Calculated properties

SiH4* + F* → SiH3* + HF* over Ir(211) at an F precoverage of 12.8 per nm² (1.09 nm² of surface per periodic cell) was studied in rev-vdW-DF2 (remark: not checked against measurements; the layer rearranges into a higher form than its reference, and a lower one may exist; a pose with a barely broken bond is lower; an adsorbed state may be short-lived; it may split as it lands; the products may have a lower form, or attract), where its reaction energy at infinite separation of the adsorbed species equals -1.09 eV.
the dissociation of adsorbed CHCHCCHCCH into adsorbed CHCCHCCHC and H on Rh(100) was studied in optB88-vdW//rev-vdW-DF2 (remark: not checked against measurements), where its reaction energy at infinite separation of the adsorbed species equals 0.13 eV.
the reaction AlH(CH3)2* → Al(CH3)2* + H* on Al-terminated γ-TiAl(110) precovered with 3.7 CH3CH(CH3)O per nm² (1.37 nm² cell) was studied in RPBE//rev-vdW-DF2 (remark: this method puts whole depositions too far uphill; an adsorbed state may be short-lived; the layer rearranges into a higher form than its reference, and a lower one may exist; the search may have missed a lower arrangement of the layer), where its reaction energy at infinite separation of the adsorbed species equals -0.73 eV.
The etch step (*Si)GeF3 → *SiF + GeF2(g) (GeF2 leaving; once the site has reacted with 2 F2; Ge in place of the reacting Si atom) on F-terminated Si(100)-(2×1), one F per dimer atom (simulation cell with a 1.18 nm² cross-section parallel to the surface) was studied in HSE06-D3(BJ)//r2SCAN+rVV10 (remark: r2SCAN+rVV10 missed its lab check on desorption), where its ΔE_r for forming the separated products equals 0.53 eV.
Within RPBE//rev-vdW-DF2, the surface reaction SiHN(CH2CH(CH3)(O))(CH3)2(ads) → dmap(ads) + SiH(ads) on Ni(111) (dmap: 1-dimethylamino-2-propoxide) (remark: not checked against measurements) is found to have a reaction energy at infinite separation of the adsorbed species of -0.20 eV.
the bimolecular surface step from Al(CH3CH(CH2)CH3)3* + RuCl4* to Al(CH3CH(CH2)CH3)3Cl* + RuCl3* on RuAl(100) terminated by Al atoms was studied in RPBE//rev-vdW-DF2 (remark: this method puts whole depositions too far uphill; a bond is so stretched that an adsorbate may be little more than its pieces), where its reaction energy at infinite separation of the adsorbed species equals -0.65 eV.
the CCCHC(CF2)O* → CCCHC(CF)O* + F* step on a θ-CuAl2(101) slab with mixed Al/Cu termination was studied in optB88-vdW//rev-vdW-DF2 (remark: not checked against measurements), where its reaction energy at infinite separation of the adsorbed species equals -1.62 eV.
The reaction Si-O + HCl → Si-Cl + H-O of one molecule with one Si-O bond in low-density SiO2 glass (representative scissile bond of 1.62 Å, attacked Si center 4-fold coordinated by O, departing O 2-fold by Si with a bond angle of 123°) was studied in rev-vdW-DF2 on r2SCAN+rVV10 geometries (remark: the same calculation in r2SCAN+rVV10 missed its lab check on reaction energies; the glass is a bond-switching model), where its energy of reaction from the separated gas molecule and glass, negative when energetically favored equals 0.77 eV.
Within RPBE//rev-vdW-DF2, the reaction Mo(cyclo[C(CH2)CHCHCHCHCH])(PhMe)* → Mo(PhMe)* + cyclo[C(CH2)CHCHCHCHCH]* on Mo(110) precovered with 9.1 O per nm² (1.75 nm² cell) (remark: this method puts whole depositions too far uphill) is found to have a reaction energy at infinite separation of the adsorbed species of -1.00 eV.
the reaction Zr(N(CH3)2)* → Zr* + N(CH3)2* on Al-terminated D023-ZrAl3(110) was studied in rev-vdW-DF2 (remark: this method puts whole depositions too far uphill), where its reaction energy at infinite separation of the adsorbed species equals -0.05 eV.
the reaction Ni(tmeda)Cl* → Ni(tmeda)* + Cl* on Al-terminated NiAl(100) (tmeda: tetramethylethylenediamine) was studied in RPBE//rev-vdW-DF2 (remark: this method puts whole depositions too far uphill), where its reaction energy at infinite separation of the adsorbed species equals -0.14 eV.
the reaction CH3OH* → CH3O* + H* on Ru(0001) precovered with 5.9 O per nm² (1.02 nm² cell) was studied in optB88-vdW//rev-vdW-DF2 (remark: not checked against measurements), where its reaction energy at infinite separation of the adsorbed species equals 0.25 eV.
the reaction Pt(CH3)(Cp)* → Pt(Cp)* + CH3* on Pt(111) was studied in r2SCAN+rVV10//rev-vdW-DF2 (remark: this method puts whole depositions too far uphill; an adsorbate's ring lies on the surface, and has nearly left its metal), where its reaction energy at infinite separation of the adsorbed species equals 0.13 eV.
the reaction Hf(HN(CH3)2)(N(CH3)2)2(NH2)* → Hf(N(CH3)2)2(NH2)* + HN(CH3)2* on Hf/N-terminated HfN(100) was studied in r2SCAN+rVV10//rev-vdW-DF2 (remark: this method puts whole depositions too far uphill), where its reaction energy at infinite separation of the adsorbed species equals -0.09 eV.
Within r2SCAN+rVV10, the etch step (*Ge)(*GeH)GeBr2 + Br(g) → (*GeH)GeBr3 + *Ge• (Br• breaking the Ge-Ge back bond; once the site has reacted with 1 HBr) on Ge(110), with one H on each top Ge atom (1.36 nm² cell) (remark: not checked against measurements; without the halogen atom's spin-orbit coupling) is found to have an E(product) − E(separated reactants) of -2.41 eV.
Within RPBE//r2SCAN+rVV10, the ligand transfer F* + Zn(CH3)2 → CH3* + ZnF(CH3), which hands CH3 to a top Sc atom (originally bonded to 5 F) on ScF3(100) slab at its fivefold-coordinated site (simulation cell with a 1.62 nm² cross-section parallel to the surface) (remark: not checked against measurements; the product has a lower form) is found to have a reaction energy at infinite separation of both reactants and products of 2.12 eV.